Calculated properties

- (001)-oriented Sr₃Fe₂O₈ surface (C2/m), top layer Sr, then 2 O: DFT-r2SCAN Sr surface-atom displacement along the outward normal, referenced to the slab center -0.14 angstrom
- Zr2MoO6 (P-1), (010) surface, ending in Zr over O: r2SCAN+U Zr surface-atom displacement along the outward normal, referenced to the slab center -0.53 angstrom
- (100)-oriented Y₂Mo₃O₁₂ surface (Pba2), top layer O (out of 4 O), then O, a half-occupied layer of Y₂Mo₂O₂, 3 O (out of 4 O) and O: DFT-r2SCAN O surface-atom displacement along the outward normal, referenced to the slab center 0.11 angstrom
- (101)-oriented Ba₃Sc₂O₇ surface (I4/mmm), top layer a half-occupied layer of Ba, then O, Ba and O: DFT-r2SCAN Ba surface-atom displacement along the outward normal, referenced to the slab center -0.31 angstrom
- (111)-oriented fcc Fe surface, top layer Fe, then Fe: DFT-r2SCAN Fe surface-atom displacement along the outward normal, referenced to the slab center -0.03 angstrom
- (010)-oriented AgInTiS₃ surface (Cmcm), top layer Ag, then In: DFT-r2SCAN Ag surface-atom displacement along the outward normal, referenced to the slab center -0.71 angstrom
- Ge(SO3)2 (P21/c), (10-1) surface, ending in O over O: DFT-r2SCAN O surface-atom displacement along the outward normal, referenced to the slab center 0.01 angstrom
- (110)-oriented cubic Rb₂Se surface, top layer Rb₂Se, then Rb₂Se: r2SCAN+rVV10 Rb surface-atom displacement along the outward normal, referenced to the slab center 0.01 angstrom, Se surface-atom displacement along the outward normal, referenced to the slab center -0.16 angstrom
- Sr3Zn3Al (C2/m), (001) surface, ending in SrZn over SrZn and Sr: DFT-r2SCAN Sr surface-atom displacement along the outward normal, referenced to the slab center 0.02 angstrom, Zn surface-atom displacement along the outward normal, referenced to the slab center -0.33 angstrom
- HoHg (Pm-3m), (100) surface, ending in half a plane of Hg over Ho: DFT-r2SCAN Hg surface-atom displacement along the outward normal, referenced to the slab center -0.13 angstrom
- zinc-blende ZnS (F-43m), (110) surface, ending in ZnS over ZnS: DFT-r2SCAN Zn surface-atom displacement along the outward normal, referenced to the slab center -0.43 angstrom, S surface-atom displacement along the outward normal, referenced to the slab center 0.12 angstrom
- (010)-oriented Eu(BH₄)₂ surface (Pbcn), top layer 2 H, then Eu: DFT-r2SCAN H surface-atom displacement along the outward normal, referenced to the slab center 0.27 angstrom
- PdTe2O5 (C2/c), (100) surface, ending in Te over 2 O: r2SCAN+rVV10 Te surface-atom displacement along the outward normal, referenced to the slab center -0.06 angstrom
- theta-CuGa2 (P4/mmm), (001) surface, ending in Ga over Cu: DFT-r2SCAN Ga surface-atom displacement along the outward normal, referenced to the slab center 0.17 angstrom
- (213̄0)-oriented VS surface (P6₃/mmc), top layer S, then 2 V, S and S: DFT-r2SCAN S surface-atom displacement along the outward normal, referenced to the slab center -0.04 angstrom
- (0001)-oriented K₂SrNb₆Cl₁₈ surface (R3̄), top layer a half-occupied layer of Sr, then KCl₃: DFT-r2SCAN Sr surface-atom displacement along the outward normal, referenced to the slab center -2.12 angstrom